DFT-PBEsol run on A15 GeNb3 finished: E_f = -0.3 eV per atom